When Na2SeS in P63mc, hexagonal (-0.8% (10-10) biaxial strain) is calculated with LDA, the E(ε) − E(0) is 0.675 meV atom⁻¹ and the mean in-plane normal stress in the tension-positive convention is -0.440 GPa.
When Ga4BP5 in R3m, rhombohedral is calculated with PBEsol, the CBM effective mass is 0.24 mₑ.